Crystal	Space group	Case	Theory	Result	experiment
rhombohedral NaLiNb$_{2}$O$_{6}$	No. 146	-3.6% (0001) biaxial strain	GGA-PBEsol	a 5.143 Å; c-axis length 14.15 Å; density 4.790 g/cm3; mean distance to the closest neighbouring atom 1.928 Å; minimum distance from Nb to its nearest neighbors 1.869 Å; longest Nb–neighbour distance in the first coordination sphere 2.104 Å	-
hexagonal MoVTe$_{4}$	No. 187	-0.75% (0001) biaxial strain	rev-vdW-DF2	a 3.532 Å; c-axis length 13.87 Å; density 7.287 g/cm3; mean distance to the closest neighbouring atom 2.712 Å; minimum distance from Te to its nearest neighbors 2.693 Å; longest Te–neighbour distance in the first coordination sphere 2.730 Å	-
tetragonal K$_{2}$MnF$_{4}$ (potassium tetrafluoromanganate(II))	No. 139	-1% (001) biaxial strain	GGA-PBEsol	a 4.116 Å; c-axis length 13.21 Å; density 3.102 g/cm3; mean distance to the closest neighbouring atom 2.219 Å; minimum distance from K to its nearest neighbors 2.575 Å; longest K–neighbour distance in the first coordination sphere 2.916 Å	unstrained K2MnF4 (K2NiF4 type, I4/mmm): density 3 g/cm³ (pycnometry); unstrained K2MnF4 (tetragonal, I4/mmm): a = 4.171, c = 13.259 Å
monoclinic Ga$_{3}$AlO$_{6}$	No. 8	-	GGA-PBEsol	a 12.20 Å; cell parameter along the b axis 3.025 Å; c-axis length 5.768 Å; density 5.333 g/cm3; mean distance to the closest neighbouring atom 1.836 Å; angle between the a and c axes of the conventional cell 103.6 deg	-
GeSi7C8	P3m1	-2.25% uniaxial strain along [0001]	GGA-PBE	a 3.120 Å; c-axis length 19.94 Å; density 3.608 g/cm3; mean distance to the closest neighbouring atom 1.877 Å; minimum distance from Si to its nearest neighbors 1.866 Å; longest Si–neighbour distance in the first coordination sphere 1.900 Å	-
trigonal In$_{2}$BSb$_{3}$	No. 164	-1% (11$\bar{2}$0) biaxial strain	r²SCAN	a 3.445 Å; c-axis length 13.86 Å; density 7.003 g/cm3; mean distance to the closest neighbouring atom 2.873 Å; minimum distance from In to its nearest neighbors 3.324 Å; longest In–neighbour distance in the first coordination sphere 3.489 Å	-
CaCu3Zn2	Cmmm	-1% biaxial strain in the (010) plane	GGA-PBE	a 5.204 Å; cell parameter along the b axis 9.011 Å; c-axis length 4.090 Å; density 6.261 g/cm3; mean distance to the closest neighbouring atom 2.607 Å; minimum distance from Cu to its nearest neighbors 2.521 Å	-
hexagonal HfMn$_{6}$SiP$_{3}$	No. 187	-	GGA-PBE	a 6.857 Å; c-axis length 3.348 Å	-
Hf3ZrO8	P1	P1 order with 50% unlike pairs	GGA-PBEsol	a 5.090 Å; cell parameter along the b axis 5.172 Å; c-axis length 5.257 Å; density 9.183 g/cm3; mean distance to the closest neighbouring atom 2.070 Å	-
orthorhombic Ni$_{2}$ZnGa	No. 25	-0.75% [001] uniaxial strain	GGA-PBE	a 2.810 Å; cell parameter along the b axis 6.070 Å; c-axis length 8.636 Å; density 8.538 g/cm3; mean distance to the closest neighbouring atom 2.500 Å; minimum distance from Ga to its nearest neighbors 2.476 Å	-
MgSb2O6	P42/mnm	-	r²SCAN	a 4.664 Å; c-axis length 9.261 Å; density 5.999 g/cm3; mean distance to the closest neighbouring atom 1.991 Å	a = 4.63, c = 9.21 Å (trirutile), density 5.7 g/cm³ (bystromite)
orthorhombic SnPbO$_{2}$	No. 36	+4.5% (001) biaxial strain	rev-vdW-DF2	a 5.009 Å; cell parameter along the b axis 5.372 Å; c-axis length 11.38 Å; density 7.764 g/cm3; mean distance to the closest neighbouring atom 2.161 Å; minimum distance from Pb to its nearest neighbors 2.288 Å	-